DFT results

- DyCuPb (space group P63mc): r2SCAN meta-GGA dysprosium 5d occupation number per atom 2.2, occupied Dy 5d band center relative to the Fermi level -2.59 eV, copper 3d occupation number per atom 9.7, occupied Cu 3d band center relative to the Fermi level -3.44 eV, lead 6s occupation number per atom 1.5, occupied Pb 6s band center relative to the Fermi level -9.51 eV
- Mn21Ta2C6 (space group Fmm2, no. 42): r2SCAN meta-GGA tantalum 5d occupation number per atom 4.1, occupied Ta 5d band center relative to the Fermi level -2.57 eV, manganese 3d occupation number per atom 5.7, occupied Mn 3d band center relative to the Fermi level -2.59 eV, carbon 2p occupation number per atom 3.5, occupied C 2p band center relative to the Fermi level -5.18 eV
- Co3Ce2Si5 (space group Ibam, no. 72): r2SCAN meta-GGA cerium 5d occupation number per atom 2.7, occupied Ce 5d band center relative to the Fermi level -3.12 eV, cerium 4f occupation number per atom 1.0, occupied Ce 4f band center relative to the Fermi level -0.93 eV, cobalt 3d occupation number per atom 8.0, occupied Co 3d band center relative to the Fermi level -1.92 eV
- Cu3PdSr2As4 (space group P-4m2, no. 115): r2SCAN meta-GGA arsenic 4p occupation number per atom 4.1, occupied As 4p band center relative to the Fermi level -3.46 eV
- C9H8ClN9O6 (space group P-1, no. 2): r²SCAN+rVV10 carbon 2p occupation number per atom 2.4, barycentre of the filled part of the C 2p band referenced to the valence band edge Ev -5.57 eV, hydrogen 1s occupation number per atom 0.6, barycentre of the filled part of the H 1s band referenced to the valence band edge Ev -7.00 eV, oxygen 2p occupation number per atom 4.3, barycentre of the filled part of the O 2p band referenced to the valence band edge Ev -4.00 eV
- Pd14ScY (space group P4/mmm, no. 123): r2SCAN meta-GGA yttrium 4d occupation number per atom 2.0, occupied Y 4d band center relative to the Fermi level -2.99 eV, scandium 3d occupation number per atom 1.6, occupied Sc 3d band center relative to the Fermi level -2.61 eV, palladium 4d occupation number per atom 9.3, occupied Pd 4d band center relative to the Fermi level -2.51 eV
- NaNb2O4(AsO4) (space group P21/c): r2SCAN meta-GGA oxygen 2p occupation number per atom 4.9, barycentre of the filled part of the O 2p band referenced to the valence band edge Ev -2.23 eV
- Fe3GaC (space group R-3m): r2SCAN meta-GGA iron 3d occupation number per atom 6.6, occupied Fe 3d band center relative to the Fermi level -3.04 eV, gallium 4s occupation number per atom 1.3, occupied Ga 4s band center relative to the Fermi level -7.65 eV, gallium 4p occupation number per atom 2.6, occupied Ga 4p band center relative to the Fermi level -3.82 eV